Computed values

| Formula | Symmetry | Case | Theory | Remark | Ionization potential (IP) [eV] | measured |
|---|---|---|---|---|---|---|
| lanthanum copper oxyselenide | P4/nmm, no. 129 | (100) slab, 4.0 Å film | DFT-PBE | - | 3.97 | - |
| germanium disulfide | P4₂/nmc, no. 137 | nanosheet, 4 layers | DFT (LDA) | - | 5.42 | - |
| sodium lanthanum oxide | I4₁/amd, no. 141 | (110) slab, 6.8 Å film | PBE+D3 | - | 3.60 | - |
| Ga₃AsSb₂ | P3m1, no. 156 | (112̄0) slab, 4.3 Å film | DFT-PBE | - | 4.98 | - |
| orthorhombic PdS2 | Pbca | sheet, 2 layers | r²SCAN+rVV10 | - | 5.34 | - |
| Al₅P₃As₂ | Imm2, no. 44 | (100) slab, 5.9 Å film | PBE+D3 | - | 5.57 | - |
| rock-salt PbSe | Fm-3m | (001) surface, 15.3 Å film | PW91 | - | 4.56 | - |
| zinc-blende SiGe | - | (110) slab, 5.9 Å film, hydrogen-capped | vdW-DF-cx | - | 4.73 | - |
| MgSn3O4 | - | sheet | DFT-PBEsol | doubtful | 5.36 | - |
| RbInTe₂ | - | (101)-oriented film, about 8 Å thick | HSEsol | - | 5.16 | - |
| alpha-cristobalite silica | P4₁2₁2, no. 92 | (001) slab, 8.5 Å film | HSE06@PBE | - | 9.29 | SiO2 (amorphous): ionisation energy 9.4 eV |
| MgZnO₂ | R3̄m, no. 166 | (112̄0) slab, 9.0 Å film | HSE06@PBE | - | 6.21 | - |
| Zr2Se3S | Cm | sheet, 1 layer | PBE0@PBE | - | 6.48 | - |
| alpha-quartz germanium dioxide | P3₂21, no. 154 | (0001) slab, 5.7 Å film | DFT-PBEsol | - | 8.14 | - |
| TiSnS₄ | - | (110)-oriented film, about 8 Å thick (on the ordered crystal's own axes) | hybrid DFT (HSE06) | - | 6.59 | - |
| ScIn₂N₃ | Cmc2₁, no. 36 | (100) slab, 16.0 Å film | DFT (r2SCAN) | - | 5.59 | - |
| InGaO₃ | R3̄, no. 148 | (0001) slab, 19.1 Å film | DFT-PBE | - | 6.12 | - |
| corundum-type gallium oxide | - | (0001) slab, 9.1 Å film | PW91 | - | 6.95 | - |
| SnGeS₂Se₂ | Cm, no. 8 | nanosheet, 2 layers | PBE+D3(BJ) | - | 5.80 | - |
| HfZrP₂Cl₂ | - | nanosheet | DFT-PBEsol | - | 5.83 | - |
| delafossite silver indium oxide | R3̄m, no. 166 | (112̄0) slab, 4.9 Å film | DFT-PBEsol | - | 5.14 | - |
| PtSeS | - | nanosheet | HSE03 | - | 6.36 | - |
| hexagonal tungsten trioxide | P6/mmm, no. 191 | (112̄0) slab, 12.3 Å film | DFT-PBEsol | - | 6.51 | - |
| vacancy-ordered double perovskite cesium tellurium chloride | Fm3̄m, no. 225 | (111) slab, 6.0 Å film | DFT-PBEsol | - | 6.06 | - |